Calculated properties

[HSE06 on r²SCAN geometries] amorphous InGaZnO4, O atom (bonded to 2 In and 1 Ga; 3.51 Å from the defect) at an O vacancy holding two H (charge 0; as two H on metals; the missing O was bonded to 3 In and 1 Zn; nearest metals In at 1.8 Å, Zn at 2.0 Å, In at 2.2 Å, In at 2.6 Å and Ga at 3.5 Å) (remark: such values missed their lab check; a learned potential made the glass; includes a lasting rearrangement of the glass): quadrupole coupling C_Q of ¹⁷O = 6.09 MHz